Formula, Symmetry, Case, Theory, Remark, Result
Co2FeSi, Fm-3m, "W substituting for Fe, 1 in 8", r2SCAN meta-GGA, -, substitution energy 1.42 eV
monoclinic In3NAsSb, "Cm, #8", "neutral vacancy on the N sublattice (V_N), 36-atom supercell, referenced to the pure elements", r2SCAN meta-GGA, -, formation energy 0.24 eV
Mg2Zn5S7, R3m, "Li substituting for Zn (site 5 of 5), 1 in 15", SOGGA, doubtful: it includes the strain energy of another functional's geometry, substitution energy 0.63 eV
hexagonal Hf2CSb, "P6_3/mmc, #194", "(11-20) surface plane, film thickness 6.8 Å", rev-vdW-DF2, doubtful: it includes the strain energy of another functional's geometry, surface energy 1.97 J/m2
tetragonal Ag2V3, "I4/mmm, #139", "(110) surface plane, film thickness 8.5 Å", HISS, -, density of states within about 0.2 eV of the Fermi level 0.494 states/eV per atom
rhombohedral Al6InP4As3, "R3m, #160", "neutral vacancy on the As sublattice (V_As) (site 3 of 3), periodic cell with 42 atoms", DFT (PBEsol), doubtful: it relaxed to a cell whose proportions differ from the given one's by over 8%, theoretical gap between filled and empty levels 0.000 eV
rhombohedral NbZrHfN2, "R3m, #160", -, SG4, -, density of states within about 0.4 eV of the Fermi level 0.367 states/eV per atom
L12 Rh3Nb, -, "(111) surface plane, film thickness 6.7 Å", DFT (PBEsol), -, work function 5.12 eV
monoclinic CdPb4STe4, "C2/m, #12", "neutral vacancy on the Te sublattice (V_Te) (next to 3 Cd and 3 Pb), periodic cell with 30 atoms", r2SCAN meta-GGA, -, mean outward shift of the defect site's first shell of neighbours -0.111 Å; largest shift of a host atom 0.465 Å
orthorhombic BiNi, "Cmcm, #63", "(100) surface plane, film thickness 7.4 Å", HSE06 hybrid DFT, -, work function 4.17 eV
hexagonal AlPtTh, "P-62m, #189", "(10-10) surface plane, film thickness 18.7 Å", HSE06 hybrid DFT, -, work function 3.01 eV
AcZnAsO, P4/nmm, "(100) surface, 4.1 Å film", r2SCAN meta-GGA, -, electron affinity 2.95 eV